La3Mg9Ag2 (space group Immm) / DFT (r2SCAN) / states at the Fermi level: 0.75 per eV per atom
SrNi4Zn8 intermetallic (space group I4/mmm) / DFT (r2SCAN) / states at the Fermi level: 0.46 per eV per atom
Hf3V2Ga6 (space group Pmmn) / DFT (r2SCAN) / states at the Fermi level: 0.41 per eV per atom
Sc5CuZn4 intermetallic (space group P4/mmm) / DFT (r2SCAN) / states at the Fermi level: 0.72 per eV per atom
iron germanide Fe7Ge3 (space group C2/m) / DFT (r2SCAN) / states at the Fermi level: 0.51 per eV per atom
BaSr7Cu3Co5O24 (space group Cm) / r2SCAN+U / states at the Fermi level: 0.46 per eV per atom
CaZrZn17 intermetallic (space group R3m) / DFT (r2SCAN) / states at the Fermi level: 0.23 per eV per atom
ThB4 (space group P4/mbm) / DFT (r2SCAN) / states at the Fermi level: 0.21 per eV per atom
lutetium aluminum silicide LuAlSi (space group Cmcm) / DFT (r2SCAN) / states at the Fermi level: 0.26 per eV per atom
HfMo2 (space group Fd-3m) / DFT (r2SCAN) / states at the Fermi level: 0.47 per eV per atom
strontium gallium silicide Sr2GaSi3 (space group Pmm2) / DFT (r2SCAN) / states at the Fermi level: 0.39 per eV per atom
magnesium copper silicide MgCu2Si (space group Cmcm) / DFT (r2SCAN) / states at the Fermi level: 0.36 per eV per atom